Computed values

r2SCAN gives Hf2SiAs3 [P-4m2] a ħω_p (minimum over directions) of 1.95 eV, a plasma frequency maximized over polarization directions of 4.54 eV, an rms group velocity of electrons at the Fermi energy of 6.18 10⁵ m/s, a ρλ of 22.5 10⁻¹⁶ Ω m², a ρ_0λ along the optimal transport axis of 16.9 10⁻¹⁶ Ω m² and a resistivity–mean free path product along the least favorable axis of 68.6 10⁻¹⁶ Ω m². HSE06 gives triclinic K3CuW2O8 [P-1, no. 2] a theoretical E_g of 4.00 eV. r2SCAN+rVV10 with independent particles and HSE06's gap, where absorption reaches 1 per μm gives orthorhombic K2S5 [P212121, no. 19] (remark: by direct transitions alone, 0.13 eV above the indirect gap) an optical absorption edge taken at α = 1 μm⁻¹ of 2.81 eV. r2SCAN+D4 predicts that trigonal CdGa2Ge2Te2Br2 [P-3m1, no. 164] has a theoretical Kane energy at the minimum direct band gap of 1.49 eV and a theoretical energy of the absorption threshold above the fundamental gap of 0.23 eV. r2SCAN, of the electrons alone, at long wavelengths gives monoclinic InPS4 [Pc, no. 7] a refractive index anisotropy (Δn) of 0.048 and a refractive index of 2.338. Experiment gives InPS4 (I-4) a refractive index of 2.4159 (at 643.8 nm, along c). evGW0 predicts that HgIn2S4 thiospinel has a theoretical E_g of 1.62 eV. When it is measured, the band gap is 2.0 eV (spinel, 300 K, direct, optical). r2SCAN+U gives trigonal MnBr2 [P-3m1, no. 164] a lowest hole effective mass in any crystal direction of 1.63 m_0 and an energy separation to the next band at the valence band maximum of 0.00 eV. r2SCAN predicts that TbScTa2O8 [P2] has an E_hull (compound itself excluded from the hull) of 28 meV atom⁻¹. HSE06 gives hexagonal LiZnSb [P63mc] a theoretical smallest direct band-gap energy E_g,dir of 1.06 eV. r2SCAN gives Pb2GaNbO6 [Cmc21] a density of 8.74 g/cc, an E_hull (compound itself excluded from the hull) of 43 meV atom⁻¹ and a cohesive energy per atom of 5.24 eV/atom. HSE06 predicts that orthorhombic SrVO3F [Pnma, no. 62] has a theoretical smallest direct band-gap energy E_g,dir of 4.44 eV. PBEsol, for the best-conducting or the mean polarisation gives cubic Rb2AuTl [Fm-3m, no. 225] (wavelength: 633, thickness: 10) a lowest plasmon resonance energy (max-conductivity or avg. polarization) of 2.17 eV.